LDA run on tetragonal (P42/nmc) Hf0.5Zr0.5O2 with Sn on 37.5% of the cation sites, stress-free, one quasi-random Sn12Hf10Zr10O64 cell (remark: the same calculation in r2SCAN+rVV10 missed its lab check; the monoclinic phase is strongly distorted) finished: energy referenced to the monoclinic P2_1/c phase = 40.1 meV per formula unit
DD-RSH-CAM run on AlSb, Ru_Al defect finished: nearest-neighbour Ru–Sb distance, charge state +1 = 2.56 angstrom, off-center displacement of Ru (charge state +1) = 0.10 angstrom, nearest-neighbour Ru–Sb distance, charge state 0 = 2.58 angstrom, off-center displacement of Ru (charge state 0) = 0.06 angstrom, nearest-neighbour Ru–Sb distance, charge state -1 = 2.59 angstrom, off-center displacement of Ru (charge state -1) = 0.02 angstrom
HISS run on interstitial H near the interface of amorphous Al2O3 on bixbyite In2O3(001), 4.9 Å into the amorphous Al2O3 from interface 2, bonded to 1 O at charge +1, bonded to 2 Al at charge -1 (remark: one site in one model; a metastable level in HSE06; the same calculation in HSE06 missed its lab check) finished: thermodynamic charge transition level ε(0/-1) above the valence-band maximum of bixbyite In2O3 = 3.12 eV
r2SCAN+rVV10 run on polar orthorhombic Hf0.5Zr0.5O2 containing Ge on 3.12% of cation sites and uncompensated V_O on 1.56% of O sites, zero pressure, single Zr16Hf15GeO63 SQS realization, uniform (no nucleation or domain walls) switching through the tetragonal phase finished: volume per cation site (TS) = 33.63 Å³, calculated bandgap (at the transition state) = 3.21 eV